AlB4Sb3As2 (space group R3m), +2.25% uniaxial strain along [11-20], other dimensions held by PBEsol -> mean nearest-neighbour distance 2.215 Å, shortest bond length from As to its first coordination sphere 2.071 Å, distance from As to its farthest first-shell neighbor 2.204 Å